First-principles data

[PBEsol (partly with r2SCAN force constants) + T-matrix and Boltzmann transport] 3C-SiC (space group #216), rhodium-on-carbon substitution (RhC), charge +1, no free-carrier scattering, 1e20 defects/cm³ (remark: the same calculation in r2SCAN missed its lab check on dopants that give free carriers; may not be converged in the phonon mesh; from a small supercell, whose images affect the defect strongly): lattice thermal conductivity κ_L at 300 K in the mass-only approximation for defect scattering = 189 W m-1 K-1